[rigid-ion Morse (force field)] tetragonal Ba2ZrTiO6 (space group P4/mmm), -0.5% equibiaxial strain in (100): volume per atom = 13.8 A^3/atom